| Formula | Symmetry | Case | Method | Remark | Result |
|---|---|---|---|---|---|
| all-amorphous HfO$_2$-on-Al$_2$O$_3$ stack | - | Al atom (bonded to 3 O at 1.84 to 1.85 Å; 1.8 Å from the defect's centre; at the interface) at an O vacancy (charge 0; 0.5 Å into the amorphous HfO2 from the interface) in a stack | r2SCAN ΔSCF on HSE06 geometries | atoms' shifts narrowly missed their lab check; one small model of the interface; the frozen core made Al's shifts 12% off in test molecules | core-level shift (CLS) of Al 2p from its mean binding energy inside the pristine (defect-free) amorphous Al$_2$O$_3$ -0.80 eV |
| gaseous ZrCpF3 | - | name: (cyclopentadienyl)trifluorozirconium | G0W0@ωB97X-D3(BJ)//ωB97X-D3(BJ) | not checked against measurements | binding energy of occupied level 13, counted from the highest, with levels of like energy grouped 34.5 eV; binding energy of occupied level 14, counted from the highest, with levels of like energy grouped 39.1 eV |
| non-crystalline Ga-Zn oxide of metal composition Ga:Zn = 1:1 | - | Ga atom (bonded to 5 O at 1.86 to 2.04 Å), defect-free, quenched sample 7 | LAK on r2SCAN geometries | such values missed their lab check; a learned potential made the glass | ⁷¹Ga quadrupolar coupling constant C_Q -11.9 MHz |
| adsorbate-free W (110) facet | - | surface W atom (bonded to H and 10 W, and to C of the adsorbate; level with the adsorbate-free surface's top heavy atom; one of 5 alike) beside the adsorbed product of the step AlMe* → Al* + Me* (earlier: AlMe3 monomer dissociates at its bond to Me, then the fragment gives Me to the face), coverage 0.88 per nm² | r2SCAN+rVV10 | the product may have lower forms | length of the W–H bond 2.21 Å; W-W bond length (min) 2.70 Å; longest W-W bond distance 3.15 Å; d(W–C_ads) 2.43 Å |
| reaction Ir(MeCp)(chd)* → Ir(chd)* + (MeCp)* on Ir(211) precovered with 7.7 CO per nm² | - | 1.82 nm² cell, chd: 1,3-cyclohexadiene | optB88-vdW//rev-vdW-DF2 | the same calculation in rev-vdW-DF2 missed its lab check on clean surfaces' barriers; an adsorbate's ring lies on the surface, and has nearly left its metal | E$_{TS}$ − E$_{IS}$, with the adsorbed reactant as initial state 0.17 eV |
| single Ru adatom at a square-microfacet (A-type) step on Ru(0001) with Co occupying every third site along its edge | - | - | RPBE | the same calculation in r2SCAN+rVV10 missed its lab check on barriers; functionals disagree on its spin; the added element's arrangement is assumed | energy barrier for adatom hops across the upper terrace 0.665 eV; migration barrier along the step bottom, by hopping 1.253 eV; E$_a$ for step descent by hopping (initial state at the upper step edge) 0.873 eV; step-edge (Ehrlich–Schwoebel) barrier for interlayer hopping, descent saddle minus terrace saddle 0.402 eV; step-descent barrier by exchange, from the upper step edge 0.584 eV; E$_{ES}$ (exchange), descent saddle relative to terrace saddle 0.113 eV |
| amorphous In-Zn oxide (In:Zn = 2:1) | - | In atom (bonded to 5 O at 2.06 to 2.24 Å) (the lower in coupling of 2 such), defect-free, quenched sample 8 | r2SCAN with semicore states | such values missed their lab check, which had only other elements; a learned potential made the glass | ¹¹⁵In nuclear quadrupole coupling constant (C_Q) -176 MHz |
| C | Fd$\bar{3}$m | $\mathrm{Mg_{C}}$–$\mathrm{O_{C}}$ pair, charge -1, spin 1/2, about Cs symmetry, nucleus: C with 3 C at 1.48 to 1.50 Å and 1 Mg at 2.55 Å, with the most spin | PBEsol on HSE06 geometries | - | ¹³C isotropic hyperfine parameter a$_{iso}$ 102 MHz; dipolar ¹³C hyperfine coupling constant T (A∥ = a$_{iso}$ + 2T) 67.9 MHz; N↑ − N↓ in the atom's Voronoi cell 0.572 electrons |
| melt-quenched amorphous InGaZnO$_4$ (quench rate 3 K/ps) | - | O atom (of a hydroxyl; neighbours Zn at 2.01 Å (which has 4 O), Zn at 2.03 Å (4 O), In at 2.19 Å (6 O); H at 1.004 Å; 1.0 Å from the defect) at interstitial H (charge +1; as a hydroxyl; nearest metals Zn at 2.4 Å, Zn at 2.4 Å, In at 2.6 Å, Zn at 2.7 Å and In at 2.9 Å), 1 eV broadening, energy scale calibrated to ZnO's measured peak | LAK with a full core hole on r2SCAN geometries | such values missed their lab check; a learned potential made the glass | E$_{onset}$ (O K-edge, σ = 0.25 Mb) 534.07 eV; centre of gravity of the oxygen K-edge X-ray absorption spectrum over 528–548 eV 539.49 eV; photon energy hν of the single maximum in the O K-edge photoabsorption cross-section 538.9 eV |
| a-In–Ga–Zn–O with cation ratio In:Ga:Zn = 2:1:3 | - | Ga atom (with a share of the trapped electrons; neighbours O at 1.84, 1.92 and 1.95 Å; nearest metal In at 2.67 Å; 3.8 Å from the defect) at interstitial H (charge -1; as a hydroxyl; nearest metals In at 2.5 Å, In at 2.5 Å, Zn at 2.9 Å, In at 2.9 Å and Zn at 3.0 Å) | r2SCAN meta-GGA | such values missed their lab check; a learned potential made the glass; metals trap two of the electrons, and in HSE06 such forms are almost never as stable as charge +1; includes a lasting rearrangement of the glass; the sign means little, as η is near 1 | ⁷¹Ga quadrupolar coupling constant C_Q -14.4 MHz; electric field gradient asymmetry parameter 0.99 |
| SiHF$_2$(ads) → SiHF(ads) + F(ads) on Ti$_5$Si$_3$(0001) with mixed Si/Ti termination | - | - | RPBE//rev-vdW-DF2 | the program warned about an electronic state; the barrier may be too low, as DFT didn't follow the whole path | E$_{TS}$ − E$_{IS}$, with the adsorbed reactant as initial state 0.40 eV |
| gaseous tBuNHNH2 | - | name: tert-butylhydrazine | binary-encounter-Bethe (BEB) theory on G0W0 levels//ωB97X-D3(BJ) | not checked against measurements | total EI cross section (70 eV) 17.2 Å²; total EI cross section (100 eV) 16.8 Å²; total EI cross section (200 eV) 13.3 Å²; total EI cross section (500 eV) 7.82 Å²; total EI cross section (1000 eV) 4.74 Å² |
| an O dangling bond (backed by one Si) with added CH3 near the interface of SiO2 on the polar faces of 4H-SiC | - | 3.3 Å into the amorphous SiO2 from interface 1, the Si face, (0001), of 4H-SiC against SiO2 | HISS | one site in one model; the site was built around H, so may be tight; a lower structure may be missing; not checked against measurements | E$_b$ (positive if bound) relative to an isolated CH$_3$ radical at fixed charge 0 3.30 eV; binding energy (positive if bound) relative to a free CH3 radical (Fermi level at the VBM of 4H-SiC) 5.34 eV; binding energy (positive if bound) relative to a free CH3 radical (Fermi level at mid-gap of 4H-SiC) 2.99 eV; binding energy (positive if bound) relative to a free CH3 radical (Fermi level at the CBM of 4H-SiC) 1.15 eV |
| non-crystalline In-Ga oxide of metal composition In:Ga = 1:2 | - | O atom (bonded to 1 In and 2 Ga; 2.68 Å from the defect) at an O vacancy holding one H (charge +1; as H on metal; the missing O was bonded to 1 In and 2 Ga; nearest metals Ga at 1.7 Å, In at 2.0 Å, Ga at 2.6 Å, Ga at 3.3 Å and In at 3.4 Å) | HSE06 on r2SCAN geometries | such values missed their lab check; a learned potential made the glass | ¹⁷O quadrupolar coupling constant C_Q 5.20 MHz |
| individual tin atom adsorbed on Si(111) whose outermost atoms are each terminated by one hydrogen atom | - | - | r2SCAN+rVV10 | this method missed its lab check on barriers; the search for paths was incomplete; a lower route may have been missed; it has partly or wholly broken a bond of the surface; assumes that the spin changes freely along the path | activation energy for adatom hopping along the easiest direction 0.869 eV |
| fluorinated rutile GeO2(110), with 5.6 terminal F and 5.6 bridging F per nm², after adsorbing 0.9 HF per nm² | - | 1.07 nm² cell | r2SCAN+rVV10 | sensitive to the slab's thickness | number of cleaved back bonds in the supercell 0 |